First-principles data

We ran HSE06 on r2SCAN geometries on an In atom (neighbours O at 2.09, 2.10, 2.10, 2.14 and 2.17 Å; nearest metal Zn at 3.02 Å; 4.47 Å from the defect) at an O vacancy holding one H (charge 0; as H on metal; the missing O was bonded to 1 In, 1 Ga and 1 Zn; nearest metals Ga at 1.7 Å, Zn at 1.9 Å, In at 2.5 Å, In at 3.7 Å and In at 3.9 Å) in amorphous indium gallium zinc oxide with an atomic ratio of In:Ga:Zn = 2:1:1 (remark: a learned potential made the glass; it may ionize in a larger cell; this form is never the stable one in HSE06) and found that its s-orbital spin population in the atom's PAW sphere is 0.002 electrons, its l = 1 projected spin population in the atom's PAW augmentation sphere is 0.001 electrons and its d component of the site-projected spin magnetisation (PAW sphere) is 0.001 electrons.

When an N atom (in C4H13N2Si; bonded to 2 C and Si) of the adsorbed product of the step O-H* + SiH(NMe2)3 → O-SiH(NMe2)2* + HNMe2 on (OH + H)/Ge(100)-(2×1) (one pair per dimer, all OH on one side of the row) (adsorbed at an areal density of 0.78/nm²) is calculated with PBEsol ΔSCF on r2SCAN+rVV10 geometries (remark: not checked against measurements; the product may have lower forms), the N 1s core-level shift relative to N bonded to 2 C and Si in gas-phase SiH(NMe2)3 is -0.78 eV.

When the band of the symmetric N-H stretch of weakly hydrogen-bonded NH2 bonded to Si (one mode per cell) at the reacting site after the step N-H* + Hf(NMe2)4 → N-Hf(NMe2)3* + HNMe2 on β-Si3N4(10-10) with NH2 and NH coverages of 4.5 and 4.5 nm⁻² (A_cell = 1.3 nm²) is calculated with GGA-PBEsol (remark: such values missed their lab check in r2SCAN+rVV10; the product may have lower forms), the harmonic frequency is 3302 cm⁻¹.

When lithium on the gallium site in tetragonal GaAlSb2 (P-4m2, No. 115) (chemically ordered alloy, elemental reservoirs (Δμ_i = 0 for all species)) is calculated with HSE (remark: not checked against measurements), the formation energy (E_F = E_g/2) is 0.62 eV, the defect charge state q (E_F at midgap) is -2 e, the defect formation energy at the valence band maximum (q = -1) is 1.30 eV and the defect formation energy at the valence band maximum (q = -2) is 1.72 eV.

We ran HSE06 (relaxed in HSE06) on interstitial F in non-crystalline In-Zn oxide of metal ratio In:Zn = 1:5 (site where it relaxes to a fluoride ion in the -1 charge state, d(F–Zn) = 1.96, 2.04, 2.10 Å, E_F = E_C, μ_F = ½E(F2)) (remark: a learned potential made the glass; not checked against measurements; one site in one model) and found that its E_form, charge state -1 is -2.67 eV.

We ran r²SCAN on one impact of a neutral 25 eV F atom on F-terminated Si(100)-(2×1) (one F per dimer atom) (incidence normal to the surface, impact site 0.1 Å from the uppermost Si atom, passing 0.59 Å from F sitting 1.5 Å above the top and 0.10 Å from Si sitting at the top, target at 0 K, taken at the strongest force on the projectile) (remark: not checked against measurements; one trajectory, not a mean) and found that its potential energy U, with U = 0 for the slab at rest and the projectile infinitely far away is 7.18 eV.

We ran r2SCAN+rVV10 on the band of the bend of OH bonded to Hf and In (the higher in wavenumber of 2 such; one mode per cell) at the reacting site before the step O-HfCl3* + H2O → O-HfCl2(OH)* + HCl (earlier: HfCl4 binds at O-H and loses Cl as HCl) on amorphous InGaZnO4 with 6.9 OH per nm² (1.2 nm² cell) (remark: not checked against measurements; one small patch, and a learned potential made the glass; other bonds also changed, which the equation doesn't show) and found that its IR intensity per cell from the dynamic dipole normal to the surface is 15 km/mol.

We ran CCSD(T) with measured sublimation enthalpies on the reaction 3 MoO2Cl2(g) + 2 (CH3)2NNH2(g) → Mo(s) + 2 MoOCl3(g) + 4 CO(g) + 8 H2(g) + 2 N2(g) and found that its enthalpy of reaction at 298 K is 3.11 eV.

We ran transition-state theory with Eckart tunneling on r2SCAN-D4//ωB97X-D3(BJ) on gas-phase ligand exchange between TiBr4 and GeH4 to form TiHBr3 and GeH3Br (remark: not checked against measurements) and found that its log10 k_HPL at 100 °C (k in cm³/molecule/s) is -32.0, its log10 k_HPL at 200 °C (k in cm³/molecule/s) is -27.9, its log10 k_HPL at 300 °C (k in cm³/molecule/s) is -25.2 and its log10 k_HPL at 400 °C (k in cm³/molecule/s) is -23.2.

When an H atom (of a hydroxyl; nearest O at 1.034 and 1.45 Å; its O has Ga at 2.06 Å (which has 6 O), Ga at 2.08 Å (4 O), In at 2.23 Å (6 O)) at interstitial H (charge -1; as a hydroxyl; nearest metals In at 2.5 Å, In at 2.5 Å, Ga at 2.5 Å, Ga at 2.6 Å and In at 2.6 Å) in amorphous oxide of In and Ga in the atomic ratio 1:2 is calculated with r²SCAN (remark: such values missed their lab check, which had only other elements; a learned potential made the glass; metals trap two of the electrons, and in HSE06 such forms are almost never as stable as charge +1), the electric quadrupole coupling constant C_Q of the ²H nucleus is 0.122 MHz and the asymmetry parameter η of the electric field gradient tensor is 0.07.

We ran r2SCAN on HSE06 geometries on Cl on O's site next to N on O's site in monoclinic ZrO2 (P21/c) (charge +3, spin 1/2, on the O site with 3 Zr at a mean 2.09 Å and the O site with 3 Zr at a mean 2.09 Å, about C1 symmetry, nucleus: Zr with 7 O at 2.07 to 2.29 Å, 3.02 Å from the atom with the most spin) (remark: the isotropic part lacks core polarization; in a test radical the isotropic part was over 25% off the all-electron value) and found that its ⁹¹Zr anisotropic hyperfine coupling constant b (A∥ = a + 2b) is -1.78 MHz.

When an O atom (bonded to 3 In and 1 Ga; 3.24 Å from the defect) at an O vacancy (charge 0; the missing O was bonded to 2 In and 1 Ga; nearest metals Ga at 1.6 Å, In at 2.0 Å, In at 2.6 Å, In at 3.1 Å and In at 3.4 Å) in amorphous oxide of In and Ga in the atomic ratio 2:1 is calculated with LAK on r2SCAN geometries (remark: such values missed their lab check; a learned potential made the glass), the nuclear quadrupole coupling constant C_Q of ¹⁷O is 1.56 MHz.

When sodium on the carbon site in 4H-SiC (4H polytype, C(h) site, +2 charge state, 1 unpaired electron, off-site Na akin to an interstitial adjacent to a vacancy) is calculated with HSE (remark: from a small supercell, whose images affect the defect strongly; rough, as a distortion around the defect is nearly unstable), the on-site spring constant k_min of sodium in the most compliant direction is 3.4 eV/Å², the on-site force constant of Na along the intermediate principal axis is 9.7 eV/Å² and the on-site IFC of Na (stiffest axis) is 15.6 eV/Å².

We ran r2SCAN on HSE06 geometries on C on O's site next to Mg on Ga's site in beta-Ga2O3 (C2/m) (charge +2, spin 1/2, on the O site with 3 Ga at a mean 1.91 Å and the Ga site with 6 O at a mean 2.00 Å, about C1 symmetry, nucleus: O with 1 C at 1.40 Å and 2 Ga at 1.95 to 2.05 Å, 1.4 Å from the atom with the most spin) and found that its ¹⁷O quadrupolar coupling constant C_Q is 8.18 MHz and its ∫(ρ↑ − ρ↓) dV over the atom's Voronoi cell is 0.092 electrons.

When a Zn atom (bonded to 4 O; 3.74 Å from the defect) at interstitial H (charge +1; as a hydroxyl; nearest metals Ga at 2.6 Å, Ga at 2.6 Å, In at 2.7 Å, Zn at 2.8 Å and Ga at 2.8 Å) in amorphous indium gallium zinc oxide with an atomic ratio of In:Ga:Zn = 2:3:1 is calculated with r²SCAN (remark: such values missed their lab check; a learned potential made the glass; includes a lasting rearrangement of the glass), the C_Q(⁶⁷Zn) is 27.3 MHz and the asymmetry parameter η of the electric field gradient tensor is 0.85.

When rhenium on the boron site in cubic BAs (F-43m, No. 216) is calculated with HSE (remark: a charge may not be stable), the highest stable charge state is 0.00 e and the lowest stable charge state q is -1 e.